Computed values

compound; case; theory; remark; core-level C 1s binding-energy shift (relative to C bonded to N and 3 C in gaseous Mo(NtBu)2(NMe2)2) [eV]
(101) face of alpha-cristobalite SiO2 carrying 4.9 hydroxyls per square nanometre as single silanols; "C atom (in C10H24MoN3; bonded to N and 3 C; one of 2 alike) of the adsorbed product of the step O-H* + Mo(NtBu)2(NMe2)2 → O-Mo(NtBu)2(NMe2)* + HNMe2, coverage 0.61 per nm²"; HSE06 ΔSCF on r2SCAN+rVV10 geometries; "not checked against measurements; the product may have lower forms"; 0.24